DFT results

Within HSE06, aluminum on the hafnium site (AlHf) in Ba$_{3}$Hf$_{2}$O$_{7}$ in #139 (remark: further charges may be stable) is found to have a trap level E$_{t}$ − E$_{v}$ (0/-) of 0.80 eV and a trap depth E$_{c}$ − E$_{t}$ (0/-) of 4.38 eV.
Within r2SCAN+rVV10 with HSE06 band edges, Fe on Mg's site in AgMg2InTe4 in I-42m is found to have a trap level E$_{t}$ − E$_{v}$ (+/0) of 0.55 eV, a trap depth E$_{c}$ − E$_{t}$ (+/0) of 1.51 eV, a trap level E$_{t}$ − E$_{v}$ (0/-) of 1.75 eV and a trap depth E$_{c}$ − E$_{t}$ (0/-) of 0.30 eV.
A barium interstitial (Ba$_{\mathrm{i}}$) in barium trimolybdate (BaMo$_{3}$O$_{10}$) in #14 was studied in r2SCAN with HSE06 band edges (remark: further charges may be stable), where its trap level E$_{t}$ − E$_{v}$ (2+/+) equals 2.75 eV and its trap depth E$_{c}$ − E$_{t}$ (2+/+) equals 1.02 eV.
A vacant oxygen site (VO) in H-type lanthanum disilicate (site 2i at 0.06 0.98 0.15) was studied in r2SCAN with HSE06 band edges (remark: further charges may be stable), where its trap level E$_{t}$ − E$_{v}$ (2+/+) equals 2.61 eV, its trap depth E$_{c}$ − E$_{t}$ (2+/+) equals 4.23 eV, its trap level E$_{t}$ − E$_{v}$ (+/0) equals 3.39 eV, its trap depth E$_{c}$ − E$_{t}$ (+/0) equals 3.45 eV, its trap level E$_{t}$ − E$_{v}$ (0/-) equals 5.92 eV and its trap depth E$_{c}$ − E$_{t}$ (0/-) equals 0.92 eV.
Within DD-RSH-CAM, Li on Cd's site in Cd2B2O5 in P-1 (site 2i at 0.23 0.35 0.09) (remark: further charges may be stable) is found to have a trap level E$_{t}$ − E$_{v}$ (0/-) of 2.35 eV and a trap depth E$_{c}$ − E$_{t}$ (0/-) of 3.91 eV.
Aluminum on the magnesium site (AlMg) in Cu$_{2}$MgSiSe$_{2}$S$_{2}$ in #42 was studied in HSE06 (remark: further charges may be stable), where its trap level E$_{t}$ − E$_{v}$ (+/0) equals 2.02 eV, its trap depth E$_{c}$ − E$_{t}$ (+/0) equals 0.39 eV, its trap level E$_{t}$ − E$_{v}$ (0/-) equals 2.21 eV and its trap depth E$_{c}$ − E$_{t}$ (0/-) equals 0.20 eV.
Gadolinium on the tantalum site (GdTa) in B-tantalum(V) oxide in #15 was studied in HSE06 (remark: further charges may be stable; 4f levels left out), where its trap level E$_{t}$ − E$_{v}$ (0/-) equals 1.16 eV, its trap depth E$_{c}$ − E$_{t}$ (0/-) equals 3.54 eV, its trap level E$_{t}$ − E$_{v}$ (-/2-) equals 1.18 eV and its trap depth E$_{c}$ − E$_{t}$ (-/2-) equals 3.52 eV.
Substitutional germanium adjacent to a carbon interstitial (Ge$_{\mathrm{C}}$–C$_{\mathrm{i}}$) in cubic diamond (carbon) was studied in HSE06 (remark: Ge_C–C_i(-2) may not be converged), where its trap level E$_{t}$ − E$_{v}$ (-/2-) equals 5.20 eV and its trap depth E$_{c}$ − E$_{t}$ (-/2-) equals 0.11 eV.
Within r2SCAN with HSE06 band edges, a vacant germanium site (VGe) in cubic indium germanate is found to have a trap level E$_{t}$ − E$_{v}$ (0/2-) of 2.29 eV, a trap depth E$_{c}$ − E$_{t}$ (0/2-) of 0.80 eV, a trap level E$_{t}$ − E$_{v}$ (2-/4-) of 2.78 eV and a trap depth E$_{c}$ − E$_{t}$ (2-/4-) of 0.31 eV.
An interstitial copper atom (Cu$_{\mathrm{i}}$) in t-tellurium was studied in DD-RSH-CAM, where its trap level E$_{t}$ − E$_{v}$ (+/0) equals 0.45 eV and its trap depth E$_{c}$ − E$_{t}$ (+/0) equals 0.00 eV.
Terbium on the thorium site (TbTh) in BaThBr$_{6}$ in #51 was studied in r2SCAN+rVV10 with HSE06 band edges (remark: further charges may be stable; 4f levels left out), where its trap level E$_{t}$ − E$_{v}$ (0/-) equals 0.97 eV and its trap depth E$_{c}$ − E$_{t}$ (0/-) equals 3.02 eV.
A vacant phosphorus site (VP) in YPS in #62 was studied in DD-RSH-CAM, where its trap level E$_{t}$ − E$_{v}$ (+/0) equals 0.36 eV, its trap depth E$_{c}$ − E$_{t}$ (+/0) equals 0.50 eV, its trap level E$_{t}$ − E$_{v}$ (0/-) equals 0.45 eV and its trap depth E$_{c}$ − E$_{t}$ (0/-) equals 0.42 eV.